DFT results

When cubic SrTiO3 (space group Pm-3m) is calculated with HSE03, the computed widest gap near the Fermi level is 3.076 eV and the computed gap between filled and empty levels is 3.076 eV. In experiments on it, the band gap is 3.2 eV (298 K).

When K4AgAuSbAs (space group Cm) is calculated with mBJ, the hole mass (harmonic mean over directions) is 2.338 m_e.

When a substitutional vanadium impurity at the molybdenum site in hexagonal ordered W0.5Mo0.5Se2 (space group P-6m2, hexagonal) (doped at 1 in 4, biaxially strained by -1.2% in the (0001) plane) is calculated with PBE+D3(BJ), the lattice constant a is 3.240 Å, the lattice constant c is 12.70 Å, the mean distance from the doped site to its 6 nearest neighbours is 2.470 Å and the change in volume per atom is -0.974 %.

We ran Stillinger-Weber (force field) on the (11-20) facet of rhombohedral ordered Cd0.5Zn0.5S (space group R3m, rhombohedral) (9.9 Å slab) and found that its surface energy is 1.01 J/m².

When Pb substituting for As in SrIn2As2 (space group P63/mmc) (1 in 12) is calculated with MACE-MPA-0 (machine-learned potential), the substitution energy is 1.48 eV.

We ran GFN1-xTB (tight binding) on a neutral oxygen vacancy (site 1 of 4) in monoclinic NbTi3O8 (space group P2/m, monoclinic) (supercell of 24 atoms) and found that its density of states within about 0.4 eV of the Fermi level is 0.568 states/eV per atom.

When a (110)-oriented film of Ta (approximately 14 Å thick, with Mo on the outermost Ta sites) is calculated with LDA, the work function is 4.72 eV.

We ran optB88-vdW on a neutral molybdenum vacancy (site 2 of 2) in hexagonal MoN (space group P6_3/mmc, hexagonal) (supercell of 32 atoms) and found that its density of states within about 0.4 eV of the Fermi level is 0.398 states/eV per atom.

We ran PBEsol on the (110) facet of zinc-blende GaSb (space group F-43m, cubic) (13.0 Å slab) and found that its surface energy is 0.56 J/m².

We ran PET-OMAD-S (machine-learned potential) on orthorhombic Zr2GaSb (space group Amm2, orthorhombic) and found that its shear modulus (Hill average) is 44.72 GPa, its Young's modulus (Hill average) is 117.5 GPa, its Poisson's ratio (Hill average) is 0.314, its longitudinal speed of sound in a polycrystal is 4.665 km/s, its transverse speed of sound in a polycrystal is 2.429 km/s and its elastic Debye temperature is 295.8 K.

We ran AM05 on a substitutional antimony impurity at the silicon site (site 2 of 2) in tetragonal HfZrSi2O8 (space group I-4m2, tetragonal) (substitution level 1/6) and found that its net spin moment of the cell is 1 μB and its largest spin moment on one atom is 0.336 μB.

We ran PBE on the (10-10) surface of Ta2NbN3 (space group P-62m) (4.5 Å film) and found that its computed band gap is 0.00 eV.

When a (110)-oriented film of TlI (approximately 15 Å thick, with Rb on the outermost Tl sites) is calculated with HSE06@PBE, the computed smallest direct gap is 2.780 eV.

We ran PBE on Li2AuGa (space group F-43m) and found that its density of states within about 0.4 eV of the Fermi level is 0.305 states/eV per atom.

We ran PBE on Au2Tl3Ga (space group Fmm2) and found that its volume is 25.0 Å³ per atom.

When In4BrCl3 (space group Cm) is calculated with r²SCAN, the computed band gap is 1.39 eV.